Simulation summary

When CsCl-type LiAg in Pm-3m is calculated with PBE, the DOS near EF (about ±0.2 eV) is 0.292 states/eV per atom.
When hexagonal Mo1 N2 Zr1 in P-6m2 (-1.5% biaxial strain in the (0001) plane) is calculated with PBE, the DOS near EF (about ±0.2 eV) is 0.238 states/eV per atom, the strain energy is 9.178 meV atom⁻¹ and the avg. in-plane stress (+ = tension) is -8.868 GPa.